First-principles data

Calculations on tetragonal LaPuO2Te in I4mm, no. 107 with r2SCAN meta-GGA yield a sizes of spin moments (with spin-orbit coupling, Pu) of 4.13 μB and a net spin moment (with spin-orbit coupling) of 4.84 μB per formula unit.
With r2SCAN meta-GGA, we obtain for Sr2CaRh2 in Immm a mean interband ε2 from 800 to 2500 nm of 16.